DFT results

PBE+D3(BJ) gives a 2D sheet of ordered In0.5Ga0.5S0.5Se0.5 (space group R3m, No. 160) (2 monolayers) (remark: doubtful) a conduction band minimum below the vacuum level of 4.0 eV.

DFT (r2SCAN) predicts that a neutral missing Si atom (VSi) (next to 1 Si and 3 Sn) in ordered Sn0.25Si0.75 (space group R-3m, No. 166) (supercell size: 32 atoms, chemical potential limit: Si-rich) has a ΔEf of 1.6 eV.

As measured, MoSi2 (I4/mmm) has a work function of 4.73 eV. DFT (LDA) predicts that the (110) facet of alpha-MoSi2 (d_slab = 11.4 Å) has a work function of 4.7 eV.

DFT (r2SCAN) predicts that the (10-10) facet of Cd6S3TeSe2 (space group P31m, No. 157) (d_slab = 19.5 Å) has an ionization potential of 5.9 eV.